Computed values

- a-SiO2 (4.1 OH/nm²), reaction (O)2Zr(C5H5)(NMe2)* + H2O → (O)2Zr(C5H5)(OH)* + HNMe2 (co-reactant's ligand exchange; following O-H* + ZrCp(NMe2)3 → O-Zr(C5H5)(NMe2)2* + HNMe2 and then O-H* + O-Zr(C5H5)(NMe2)2* → (O)2Zr(C5H5)(NMe2)* + HNMe2; the grafted Zr is bonded to two O of the surface), lateral cell size 1.45 nm²: transition-state theory on HSE06-D3(BJ)//r²SCAN+rVV10 (remark: r2SCAN+rVV10 missed its lab check on barriers; a higher saddle may lie on the way; one patch of a glass that a learned potential made; the reference surface relaxed to a lower form) lg(r/s⁻¹) per vacant site for reaction from the gas phase at 100 °C and 1 Torr 2.0, lg(r/s⁻¹) per vacant site for reaction from the gas phase at 200 °C and 1 Torr 2.0, lg(r/s⁻¹) per vacant site for reaction from the gas phase at 300 °C and 1 Torr 2.0, lg(r/s⁻¹) per vacant site for reaction from the gas phase at 400 °C and 1 Torr 2.0, lg(k/s⁻¹) for passage over the barrier from the adsorbed state at 100 °C 3.2, lg(k/s⁻¹) for passage over the barrier from the adsorbed state at 200 °C 4.8